A neutral Y antisite on the Sc site (Y_Sc) (site 2 of 3) in YSc5S6 (C2/m, No. 12) (36-atom supercell) was studied in hybrid DFT (HSE06), where its mean density of states in a window of roughly ±0.4 eV centred on E_F equals 0.426 states/eV per atom.
A neutral Ag antisite on the As site (Ag_As) in Ag3AsSe4 (P-43m, No. 215) (32-atom supercell) was studied in DFT (PBEsol), where its mean density of states in a window of roughly ±0.4 eV centred on E_F equals 0.537 states/eV per atom.